Calculations on gaseous Y(SiH3)Cl2 (name: dichloro(silyl)yttrium) with ωB97M-V//ωB97X-D3(BJ) yield a Si 3p share of the orbital emptied by vertical ionization of 62 %, a H 1s share of the orbital emptied by vertical ionization of 9 %, a Y 5s share of the orbital emptied by vertical ionization of 7 %, a Y 4d share of the orbital emptied by vertical ionization of 7 %, a Si 3s share of the orbital emptied by vertical ionization of 5 % and a share of the orbital emptied by vertical ionization that lies outside the free atoms' occupied shells of 6 %.

With r²SCAN+rVV10, we obtain for the reaction Cr* + NbF5(g) → [1 Nb in Cr's place, with 2 F adsorbed]* + CrF3(g) at a top Cr atom (originally bonded to 5 O) on clean Cr2O3(01-12) (A = 1.32 nm² per surface cell) (remark: not checked against measurements) a reaction energy of the conversion of 0.40 eV.

Calculations on beta-LiPb in Pm-3m (r2SCAN structure) with LAK + Boltzmann transport with a constant mean free path (remark: not checked against measurements; the lattice has imaginary phonons at 295 K in one or more functionals) yield a transverse orbital magnetoresistance Δρ/ρ (averaged over three axes, with field times mean free path at 100 T nm) of 1.9 %, a transverse orbital magnetoresistance Δρ/ρ (averaged over three axes, with field times mean free path at 1000 T nm) of 35 %, a longitudinal orbital magnetoresistance Δρ/ρ (averaged over three axes, with field times mean free path at 100 T nm) of 0.59 % and a longitudinal orbital magnetoresistance Δρ/ρ (averaged over three axes, with field times mean free path at 1000 T nm) of 9.6 %.

Calculations on the reaction Al(CH3)3Cl* → Al(CH3)2Cl* + CH3* on Rh(211) with harmonic transition-state theory on rev-vdW-DF2 (remark: this method missed its lab check on barriers) yield a log10 of the backward rate constant in s⁻¹ (300 °C, per site at unit coverages) of -2.3.

With r²SCAN+rVV10, we obtain for a full inhibitor layer of pinacolborane (bound by HBpin + H* → BC6H12O2* + H2) on amorphous Si3N4 with surface densities of 4.3 NH2 and 4.3 NH per nm² (1.16 nm² surface unit cell, packing density 1.7 molecules/nm²) (remark: one patch of a glass that a learned potential made; the slab has a lower form) a highest occupied level of the slab (relative to vacuum) of -4.24 eV and a lowest unoccupied level of the slab (relative to vacuum) of -0.55 eV.

Calculations on gaseous W(CO)3(NH3) (name: amminetricarbonyltungsten) with PBE0-D3(BJ)//ωB97X-D3(BJ) (remark: not checked against measurements) yield a vertical ionization energy of 7.35 eV, an adiabatic ionization energy of 7.26 eV, a vertical electron affinity of 0.91 eV, an adiabatic electron affinity of 1.05 eV and an anion vertical detachment energy of 1.20 eV.

With DFT-LDA, we obtain for gadolinium-doped wurtzite AlN (16.7% of cation sites) ((0001)-oriented film at +2% biaxial strain, single Al40Gd8N48 special quasirandom structure) (remark: not checked against measurements) a longitudinal sound speed along c at open circuit of 8.13 km/s.

With RPBE on r²SCAN geometries, we obtain for Sn on Al's site in RuAl in Pm-3m (rich limits set by the pure elements or spontaneous vacancies, ignoring other compounds) (remark: not checked against measurements) a solution energy (Ru-rich, Sn from bulk Sn) of 0.02 eV and a solution energy (Al-rich, Sn from bulk Sn) of 1.29 eV.

Calculations on the etch step (*Si)SiF3 + HF(g) → *SiH + SiF4(g) (HF breaking the last Si-Si back bond; once the site has reacted with 2 F2) on Si0.5Ge0.5(100)-(2×1) with its dimer atoms each bearing one F (initial coordination shell of one Si at the site: 3 F at 1.56, 1.59 and 1.60 Å, 1 Si at 2.34 Å, supercell area 1.22 nm²) with rev-vdW-DF2//r²SCAN+rVV10 (remark: not checked against measurements; one random arrangement of the alloy) yield an adsorption energy before reaction (negative if bound) of -0.43 eV and a reaction energy (from the separated reactants to the separated products) of -1.33 eV.

With optB88-vdW//rev-vdW-DF2, we obtain for CO on the Co/Si-terminated CoSi(100) surface at an initial Si adatom coverage of 13.7 nm⁻² (lateral cell area: 1.17 nm²) (remark: the same calculation in rev-vdW-DF2 missed its lab check on clean surfaces; an adsorbed state may be short-lived) an adsorption energy (negative if bound) of -0.49 eV and a change in adsorption energy from the clean surface (positive if weaker) of 1.56 eV.

Calculations on the reaction CH2NC(CH3)NC* + O* → CHNC(CH3)NC* + OH* on the Ir(111) surface with harmonic transition-state theory on r²SCAN+rVV10//rev-vdW-DF2 (remark: the same calculation in rev-vdW-DF2 missed its lab check on barriers) yield a log10 of the forward rate constant in s⁻¹ (200 °C, per site at unit coverages) of 2.7, a log10 of the forward rate constant in s⁻¹ (300 °C, per site at unit coverages) of 4.5, a log10 of the forward rate constant in s⁻¹ (400 °C, per site at unit coverages) of 5.7 and a log10 of the backward rate constant in s⁻¹ (300 °C, per site at unit coverages) of 4.8.

With GGA-PBEsol, we obtain for Y/V co-substituted ZrO2 (monoclinic, P21/c) with cation fractions of 3.12% and 3.12%, respectively (fully relaxed, single Zr30YVO64 SQS) (remark: not checked against measurements) a mean optical permittivity of 5.40.

With r²SCAN+rVV10, we obtain for hafnium-doped wurtzite Al0.67Sc0.33N (12.5% of the cation sites) with 4.17% compensating cation vacancies (zero stress, one Al24Sc16Hf6N48 special quasirandom structure (SQS), single-domain) (remark: this method missed its lab check) a piezoelectric constant d31 of -15.4 pm/V and a piezoelectric constant d15 of -1.0 pm/V.

With RPBE//rev-vdW-DF2, we obtain for surface-bound SiCH3 on silicon-terminated C54-TiSi2(111) (remark: the same calculation in rev-vdW-DF2 missed its lab check) a formation energy (against CH4(g), SiH4(g) and H2(g)) of 0.55 eV.

Calculations on P on Si's site next to a vacancy of Si in MnP-type NiSi in Pnma (in the lowest form on its migration path) with r²SCAN (remark: a rival form or path lies close; not checked against measurements) yield a relaxation volume of -4.7 Å³.

Calculations on Ti-doped InGaZnO4 (R3m, 11.1% of Ga sites substituted, 1.4×10²¹ cm⁻³) (Ga and Zn ordered into separate layers, periodic impurities in the neutral charge state, lattice vectors from r2SCAN before doping, SOC off) with LAK on r²SCAN geometries (remark: not checked against measurements) yield a dopant scattering potential for electrons (rms matrix element times cell volume, between states 0.73 Å⁻¹ apart and 1.51 eV from the band edge) of 100 eV Å³.